Calculations on NaCa2SnH (P4/mmm) with r2SCAN+rVV10 yield a density of 3.29 g/cm³, an energy above competing phases of 42 meV/atom, a cohesive energy of 2.86 eV/atom and a states at Fermi level of 0.12 per eV per atom.
Calculations on NiPtO3 (R-3) with r²SCAN yield a density of 9.55 g/cm³, an energy above competing phases of 20 meV/atom and a cohesive energy of 4.61 eV/atom.